Computed values

At the HSE06 (partly with r2SCAN force constants) + T-matrix and Boltzmann transport level, a lithium atom occupying a silicon lattice site in 4H-SiC (space group P6_3mc) (polytype 4H, cubic (k) Si site, charge state -3, N_def = 1E20 cm^-3, direction-averaged, carrier scattering of phonons omitted) (remark: the same calculation in r2SCAN missed its lab check on dopants that give free carriers; the defect's scattering is probably a little low) shows a κL at 200 K of 518 W/m-K, a κL at 400 K of 208 W/m-K and a κL at 600 K of 133 W/m-K.
At the PBEsol (partly with r2SCAN force constants) + T-matrix and Boltzmann transport level, an indium atom occupying an aluminum lattice site in AlAs (neutral, defect concentration 1 × 10²⁰ cm⁻³) (remark: the same calculation in r2SCAN missed its lab check) shows a κL at 200 K of 45.9 W/m-K, a κL at 400 K of 25.7 W/m-K and a κL at 600 K of 17.7 W/m-K.
According to PBEsol (partly with r2SCAN force constants) + T-matrix and Boltzmann transport, interstitial Ni in zinc-blende InP (space group F-43m) (neutral, 1e20 defects/cm³) (remark: the same calculation in r2SCAN missed its lab check) has a κL at 200 K of 27.7 W/m-K, a κL at 400 K of 15.2 W/m-K and a κL at 600 K of 10.5 W/m-K.
At the PBEsol (partly with r2SCAN force constants) + T-matrix and Boltzmann transport level, Ni on Al's site in α-Al2O3 (space group R-3c) (charge +1, no free-carrier scattering, 1e20 defects/cm³, averaged over directions) (remark: the same calculation in r2SCAN missed its lab check on dopants that give free carriers; the defect's scattering is probably a little low) shows a κL at 200 K of 59.9 W/m-K, a κL at 400 K of 23.5 W/m-K and a κL at 600 K of 15.2 W/m-K.
According to r2SCAN + T-matrix and Boltzmann transport, interstitial H in MgO (space group Fm-3m) (charge -1, no free-carrier scattering, 1e20 defects/cm³) (remark: this method missed its lab check on dopants that give free carriers; the defect's scattering is probably a little low) has a κL at 200 K of 58.0 W/m-K, a κL at 400 K of 31.2 W/m-K and a κL at 600 K of 20.8 W/m-K.
At the PBEsol (partly with r2SCAN force constants) + T-matrix and Boltzmann transport level, Ca on Si's site in beta-Si3N4 (space group P63/m) (charge -2, no free-carrier scattering, 1e20 defects/cm³, averaged over directions) (remark: the same calculation in r2SCAN missed its lab check on dopants that give free carriers; the defect's scattering is probably a little low; this method makes the pure crystal's conductivity far too high) shows a κL at 200 K of 60.5 W/m-K, a κL at 400 K of 40.6 W/m-K and a κL at 600 K of 31.2 W/m-K.
At the PBEsol (partly with r2SCAN force constants) + T-matrix and Boltzmann transport level, an aluminum atom occupying an indium lattice site in bixbyite In2O3 (In(S6) site, q = +2, without phonon-carrier scattering, n_def = 1e20 cm⁻³) (remark: the same calculation in r2SCAN missed its lab check on dopants that give free carriers; the defect's scattering is probably a little low; rough, as an atom is too loosely held to be harmonic) shows a κL at 200 K of 13.2 W/m-K, a κL at 400 K of 7.14 W/m-K and a κL at 600 K of 5.14 W/m-K.
According to HSE06 (partly with r2SCAN force constants) + T-matrix and Boltzmann transport, W on C's site in C (space group Fd-3m) (charge +1, 1 unpaired electron, no free-carrier scattering, 1e20 defects/cm³) (remark: the same calculation in r2SCAN missed its lab check on dopants that give free carriers; leaves out scattering by the defect's spin or reorientation; rough, as its electronic state depends on the k-points; the force constants are rough) has a κL at 200 K of 364 W/m-K, a κL at 400 K of 366 W/m-K and a κL at 600 K of 362 W/m-K.
At the r2SCAN + T-matrix and Boltzmann transport level, a copper interstitial in GaAs ([defect] = 1×10²⁰ cm⁻³, q = +1, ignoring scattering from mobile carriers) (remark: this method missed its lab check on dopants that give free carriers; the defect's scattering is probably a little low; rough, as an atom is too loosely held to be harmonic) shows a κL at 200 K of 37.8 W/m-K, a κL at 400 K of 21.2 W/m-K and a κL at 600 K of 14.6 W/m-K.
According to r2SCAN + T-matrix and Boltzmann transport, Sc on In's site in ZnInGaO4 (space group R3m) (ordered model, neutral, 1e20 defects/cm³, averaged over directions) (remark: this method missed its lab check; the real, disordered material conducts heat much less well) has a κL at 200 K of 40.0 W/m-K, a κL at 400 K of 16.5 W/m-K and a κL at 600 K of 10.5 W/m-K.
At the r2SCAN + T-matrix and Boltzmann transport level, a phosphorus atom occupying an aluminum lattice site in AlN (neutral defects, 1 × 10²⁰ cm⁻³, directionally averaged) (remark: this method missed its lab check) shows a κL at 200 K of 207 W/m-K, a κL at 400 K of 110 W/m-K and a κL at 600 K of 78.6 W/m-K.
According to r2SCAN + T-matrix and Boltzmann transport, a gallium atom occupying a zinc lattice site in ZnO (charge state +1, free-carrier scattering neglected, defect concentration 1 × 10²⁰ cm⁻³, directionally averaged) (remark: this method missed its lab check on dopants that give free carriers; the defect's scattering is probably a little low) has a κL at 200 K of 72.7 W/m-K, a κL at 400 K of 31.1 W/m-K and a κL at 600 K of 19.0 W/m-K.
At the HSE06 (partly with r2SCAN force constants) + T-matrix and Boltzmann transport level, iron at a substitutional site in Si (q = -1, S = 1/2, n_def = 1 × 10²⁰ cm⁻³, no scattering by free electrons or holes) (remark: the same calculation in r2SCAN missed its lab check on dopants that give free carriers; leaves out scattering by the defect's spin or reorientation; rough, as its electronic state depends on the k-points) shows a κL at 200 K of 57.3 W/m-K, a κL at 400 K of 39.0 W/m-K and a κL at 600 K of 30.1 W/m-K.
According to PBEsol (partly with r2SCAN force constants) + T-matrix and Boltzmann transport, a silicon atom occupying a boron lattice site in cubic BN (space group F-43m) ([defect] = 1×10²⁰ cm⁻³, q = +1, ignoring scattering from mobile carriers) (remark: the same calculation in r2SCAN missed its lab check on dopants that give free carriers; the defect's scattering is probably a little low) has a κL at 200 K of 1030 W/m-K, a κL at 400 K of 407 W/m-K and a κL at 600 K of 312 W/m-K.
At the r2SCAN + T-matrix and Boltzmann transport level, a fluorine atom occupying an oxygen lattice site in β-Ga2O3 (threefold-coordinated O site with two octahedral Ga neighbors, charge state +1, free-carrier scattering neglected, defect concentration 1×10²⁰ cm⁻³, directionally averaged) (remark: this method missed its lab check on dopants that give free carriers; the defect's scattering is probably a little low) shows a κL at 200 K of 28.9 W/m-K, a κL at 400 K of 12.8 W/m-K and a κL at 600 K of 8.35 W/m-K.
According to HSE06 (partly with r2SCAN force constants) + T-matrix and Boltzmann transport, a copper atom occupying a germanium lattice site in zincblende Ge0.5Si0.5 (modeled as ordered, q = -1 defects at 1E20/cm³, no phonon scattering by electrons or holes) (remark: the same calculation in r2SCAN missed its lab check on dopants that give free carriers; rough, as its electronic state depends on the k-points; the real, disordered material conducts heat much less well; the force constants are rough) has a κL at 200 K of 38.7 W/m-K, a κL at 400 K of 25.8 W/m-K and a κL at 600 K of 20.6 W/m-K.
At the HSE06 (partly with r2SCAN force constants) + T-matrix and Boltzmann transport level, a cobalt atom occupying a gallium lattice site in GaN (charge state -1, 3 unpaired electrons, free-carrier scattering neglected, defect concentration 1 × 10²⁰ cm⁻³, directionally averaged) (remark: the same calculation in r2SCAN missed its lab check on dopants that give free carriers; the defect's scattering is probably a little low; leaves out scattering by the defect's spin or reorientation) shows a κL at 200 K of 317 W/m-K, a κL at 400 K of 144 W/m-K and a κL at 600 K of 93.7 W/m-K.
At the r2SCAN + T-matrix and Boltzmann transport level, an oxygen atom occupying a phosphorus lattice site in GaP ([defect] = 1×10²⁰ cm⁻³, q = -1, ignoring scattering from mobile carriers) (remark: this method missed its lab check on dopants that give free carriers; the defect's scattering is probably a little low) shows a κL at 200 K of 56.3 W/m-K, a κL at 400 K of 31.5 W/m-K and a κL at 600 K of 22.6 W/m-K.
According to HSE06 (partly with r2SCAN force constants) + T-matrix and Boltzmann transport, a molybdenum atom occupying a boron lattice site in cubic BP ([defect] = 1×10²⁰ cm⁻³, q = -1, ignoring scattering from mobile carriers) (remark: the same calculation in r2SCAN missed its lab check on dopants that give free carriers; from a small supercell, whose images affect the defect strongly) has a κL at 200 K of 214 W/m-K, a κL at 400 K of 115 W/m-K and a κL at 600 K of 85.4 W/m-K.
According to PBEsol (partly with r2SCAN force constants) + T-matrix and Boltzmann transport, a tellurium atom occupying an antimony lattice site in GaSb ([defect] = 1×10²⁰ cm⁻³, q = +1, ignoring scattering from mobile carriers) (remark: the same calculation in r2SCAN missed its lab check on dopants that give free carriers; the defect's scattering is probably a little low; the host's gap nearly or wholly closes in this functional) has a κL at 200 K of 41.5 W/m-K, a κL at 400 K of 18.9 W/m-K and a κL at 600 K of 11.3 W/m-K.
At the r2SCAN + T-matrix and Boltzmann transport level, a carbon atom occupying a hafnium lattice site in monoclinic HfO2 (neutral, off-site C, vacancy–interstitial-like, defect concentration 1×10²⁰ cm⁻³, directionally averaged) (remark: this method missed its lab check; the host's anharmonic force constants fit less well than usual) shows a κL at 200 K of 13.1 W/m-K, a κL at 400 K of 7.48 W/m-K and a κL at 600 K of 5.42 W/m-K.
At the r2SCAN + T-matrix and Boltzmann transport level, Cr on B's site in cubic BAs (space group F-43m) (charge +1, 2 unpaired electrons, no free-carrier scattering, 1e20 defects/cm³) (remark: this method missed its lab check on dopants that give free carriers; leaves out scattering by the defect's spin or reorientation) shows a κL at 200 K of 166 W/m-K, a κL at 400 K of 108 W/m-K and a κL at 600 K of 86.5 W/m-K.
According to r2SCAN + T-matrix and Boltzmann transport, the O vacancy in rutile SnO2 (neutral defects, 1 × 10²⁰ cm⁻³, directionally averaged) (remark: this method missed its lab check; a lower structure may have been missed; this charge state may not be the stable one) has a κL at 200 K of 39.4 W/m-K, a κL at 400 K of 22.2 W/m-K and a κL at 600 K of 15.6 W/m-K.
At the HSE06 (partly with r2SCAN force constants) + T-matrix and Boltzmann transport level, a boron atom occupying a phosphorus lattice site in B3 AlP ([defect] = 1×10²⁰ cm⁻³, q = -2, ignoring scattering from mobile carriers) (remark: the same calculation in r2SCAN missed its lab check on dopants that give free carriers; the defect's scattering is probably a little low) shows a κL at 200 K of 131 W/m-K, a κL at 400 K of 59.3 W/m-K and a κL at 600 K of 38.4 W/m-K.